{"formula": "S3SeSn2", "sg": "No. 8", "xc": "LDA", "energy relative to the Cm order with 38% unlike pairs [meV/atom]": 4.022}